| Crystal | Space group | System | Functional | Remark | Net magnetic moment [μB/atom] |
|---|---|---|---|---|---|
| Cs2MoF5 | P4/mmm | +1.5% biaxial strain in the (001) plane, other dimensions held | HLE17 | not the ground state | 0.38 |
| intermetallic VAu5 | P2/m, No. 10 | - | PBEsol+SOC | - | 0.00 |
| zirconium vanadium oxide ZrV5O3 | P31m, No. 157 | on the lattice of ZrAg5O3 | vdW-DF2 | - | 1.14 |
| Re2MoS4Se2 | P-6m2, No. 187 | - | LDA | - | 0.00 |
| BaCoAsO6 | P312, No. 149 | - | PBEsol | - | 0.22 |
| Cu2NiCo | P4/mmm | - | LDA (VWN) | - | 0.55 |
| molybdenum tin sulfide Mo2SnS6 | P-3m1, No. 164 | on the lattice of Hf2SnS6 | r2SCAN+rVV10 | - | 0.44 |
| intermetallic VAu | P4/nmm, No. 129 | on the lattice of TiAu | HSE06 | - | 0.86 |
| Co3NCl2I | Pm, No. 6 | - | rVV10 | doubtful: two programs disagree under rVV10 | 0.16 |
| gadolinium vanadium oxide GdVO4 | P4/nbm, No. 125 | - | r2SCAN | - | 1.17 |
| intermetallic Fe5Al2 | R-3m, No. 166 | - | PBEsol | - | 1.43 |
| infinite-layer LaNiO2 | - | -1% biaxial strain in the (100) plane | HSE06 | - | 0.24 |
| intermetallic Fe2CuAl3 | P4/mmm, No. 123 | -0.75% uniaxial strain along [110] | r2SCAN | - | 0.01 |
| O | P4_2/mnm, No. 136 | - | PBEsol+D3(BJ) | doubtful: it relaxed to a cell whose proportions differ from the given one's by over 8% | 1.00 |
| Mg2CoZn2Cd | C2/m | - | r2SCAN+SOC | - | 0.22 |
| V6WO12 | R-3 | on the lattice of In6WO12 | HSE06 | - | 0.63 |
| intermetallic MnFe2Pt3 | P4/mmm, No. 123 | - | HSE03 | not the ground state | 2.10 |
| intermetallic Fe2Pd3Ni | C2/m, No. 12 | - | SOGGA11 | - | 1.29 |
| barium vanadium nickel phosphide BaVNiP2 | I-4m2, No. 119 | +0.8% biaxial strain in the (110) plane | HSE06 | - | 0.21 |
| chromium tin oxide CrSnO2 | P6_3/mmc, No. 194 | +1.5% biaxial strain in the (11-20) plane | PBEsol+SOC | - | 0.74 |
| gold chromium oxide AuCrO2 | R-3m, No. 166 | on the lattice of AuNiO2 | BEEF-vdW | - | 0.75 |
| calcium iron silicide CaFe2Si2 | I4/mmm, No. 139 | +2% uniaxial strain along [100] | HSE06 | - | 1.13 |
| intermetallic EuMg2Ag | Cmcm, No. 63 | - | PBEsol | - | 1.77 |
| nickel niobium vanadium oxide NiNbVO6 | P1, No. 1 | - | DD-RSH-CAM | - | 0.22 |